formula  symmetry  system  theory  remark  ordinary weak-field Hall coefficient at 295 K (negative if electron-like) [×10⁻¹⁰ m³/C]
La₅Ru₃Al₂  I2₁3  structure optimized with r2SCAN  r2SCAN + Boltzmann transport with a constant relaxation time  this method missed its lab check on Hall coefficients for a constant mean free path  1.21